DFT results

Formula  System  Method  Magnetic moment within the Mg's atomic spheres (at 52.71 fs) [μB]  Magnetic moment within the Mg's atomic spheres (at 67.03 fs) [μB]  Magnetic moment within the Mg's atomic spheres (at 80.79 fs) [μB]
initially bare MgO(100), then modified (O replaced by 2 Cl: 0.7 per nm²)  recoil ejection of Mg from the surface, kick along the outward normal to the Mg atom, which has 4 Mg-O and 1 Mg-Cl bonds to the surface and lies 2.45 Å below the highest atom, 1.41 nm² cell at 0 K, one trajectory after a recoil of 12.66 eV  r2SCAN molecular dynamics  0.21  0.16  0.11